Calculated properties

| compound | symmetry | method | electron mass 16° off the a-axis [m₀] | effective electron mass in the b direction [m₀] | conduction-band effective mass at 16° from the normal to the (001) plane [m₀] |
|---|---|---|---|---|---|
| Cs₅InBr₆ | C2/m | r²SCAN+rVV10 | 1.1 | 1.4 | 2.8 |